{"formula": "(031) Sn4TiZr3O12 surface", "sg": "Pm", "xc": "r2SCAN meta-GGA", "surface energy σ [J/m²]": 0.9}